Calculated properties

r2SCAN run on Sc6Al2N (space group Fm-3m) (remark: the magnetic order is undecided) finished: largest atomic moment = 0.06 μB, magnetisation = 0.06 T, size of the spin polarisation at Fermi level = 2 %, lead of parallel spins over the best other order = 1 meV per magnetic atom
r2SCAN run on Hf2Au (space group I4/mmm), (103) facet finished: surface energy = 1.80 J/m²
r2SCAN+rVV10 run on Cd2SbTe (space group P-6m2) finished: volume = 27.2 Å³ per atom
r2SCAN+rVV10 run on Bi6WO12 (space group R-3) finished: net moment = 0.00 μB per atom
r2SCAN run on Rh3ZnB (space group Pm-3m) finished: volume = 13.1 Å³ per atom
r2SCAN run on Y12Ni6In (space group Im-3), (111) facet finished: surface energy = 1.15 J/m²
r2SCAN run on Sr5Cr2N7 (space group P-1) finished: density = 4.68 g/cm³, energy above competing phases = -3 meV/atom, cohesive energy = 4.63 eV/atom
r2SCAN run on Ba2YCu3O7 (space group Pmmm) finished: largest atomic moment = 0.40 μB, magnetisation = 0.00 T, size of the spin polarisation at Fermi level = 0.00 %, lead of parallel spins over the best other order = -26 meV per magnetic atom
r2SCAN run on Zr5Te6 (space group P-3m1), (10-10) surface finished: surface energy = 0.68 J/m²
r2SCAN run on Ta5B6 (space group Cmmm) finished: width of the hyperbolic range of photon energy = 0.00 eV, chroma C* = 6, lightness L* = 78, redness a* = 1, yellowness b* = 6, least plasma energy over polarisations = 5.06 eV
Boltzmann equation in r2SCAN run on BaCu2SnS4 (space group P3121) finished: share of the lattice thermal conductivity that is tunnelling between modes at 300 K by the Boltzmann equation in r2SCAN = 10.40 %, ratio of the best direction's lattice thermal conductivity to the worst's at 300 K by the Boltzmann equation in r2SCAN = 1.04, lattice thermal conductivity in its worst direction at 300 K by the Boltzmann equation in r2SCAN = 1.82 W/(m K), mean width of the phonons, as a share of their frequency, at 300 K by the Boltzmann equation in r2SCAN = 4.23 %, mean lattice thermal conductivity at 300 K by the Boltzmann equation in r2SCAN = 1.87 W/(m K)
r2SCAN run on Sc2Pd3Ga (space group P-3m1), (11-20) facet finished: work function = 3.87 eV
Boltzmann equation in the hybrid HSE06 run on Y6Pt2C (space group P21/c) (remark: without scattering by electrons; metallic, and in good metals electrons carry most of the heat; the lattice part leaves out scattering by electrons, so may be too high) finished: ratio of the best direction's lattice thermal conductivity to the worst's at 300 K by the Boltzmann equation in HSE06 = 1.23, lattice thermal conductivity in its worst direction at 300 K by the Boltzmann equation in HSE06 = 1.00 W/(m K), mean lattice thermal conductivity in HSE06 at 300 K = 1.14 W/(m K)
r2SCAN with independent particles and HSE06's gap run on Cu2CdGeTeSe3 (space group Cm) finished: spread of the onset of absorption between polarisations = 0.12 eV, electronic permittivity by independent particles = 10.39, limiting solar efficiency of a film 500 nm thick = 24.8 %, absorption coefficient at 589 nm = 24.57 per μm
r2SCAN run on MnFe5 (space group Amm2), (100) facet finished: surface energy = 2.09 J/m²
AMSET without the carriers' screening of phonons (r2SCAN's bands fitted to HSE06's, with spin-orbit coupling) run on Ag2MgSnSe4 (space group P-42m) finished: mobility of electrons at 600 K by AMSET = 121 cm²/(V s), peak power factor with electrons at 600 K by AMSET = 10.3 μW/(cm K²), Seebeck coefficient with 10¹⁹ electrons per cm³ at 600 K by AMSET = -241 μV/K, peak figure of merit with electrons at 600 K for an assumed lattice = 0.45, mobility of electrons at 600 K by AMSET along the second-best axis = 124 cm²/(V s), rate at which polar phonons scatter electrons in the pure crystal at 600 K = 62.5 per ps
r2SCAN+rVV10 run on Zr3RhO (space group Cmcm) (remark: without scattering by electrons; metallic, and in good metals electrons carry most of the heat; the lattice part leaves out scattering by electrons, so may be too high) finished: lattice thermal conductivity along a at 300 K by the Boltzmann equation in r2SCAN = 5.42 W/(m K), lattice thermal conductivity along b at 300 K by the Boltzmann equation in r2SCAN = 3.69 W/(m K), lattice thermal conductivity along c at 300 K by the Boltzmann equation in r2SCAN = 4.98 W/(m K), mean lattice thermal conductivity with one isotope of each element at 300 K by the Boltzmann equation in r2SCAN = 4.78 W/(m K), lattice thermal conductivity in its best direction at 300 K by the Boltzmann equation in r2SCAN = 5.42 W/(m K)
r2SCAN run on CaCu6Ge2 (space group R-3m), (0001) facet finished: surface energy = 1.02 J/m²
r2SCAN+rVV10, from the Fermi surface run on SrHgSn (space group P63mc) finished: mean plasma frequency = 1.43 eV
r2SCAN run on hexagonal MnSb finished: bulk modulus = 54 GPa
r2SCAN run on Ti3WN4 (space group Pm-3m) finished: energy of formation = -1.44 eV per atom
r2SCAN run on CsAg3Te3 (space group Pm-3n), (211) facet finished: work function = 4.99 eV
r2SCAN run on Cu2BeSiTe4 (space group I-42m) finished: density = 5.58 g/cm³, energy above competing phases = 35 meV/atom, cohesive energy = 3.35 eV/atom
r2SCAN run on ZrSb (space group Cmcm) finished: volume = 23.8 Å³ per atom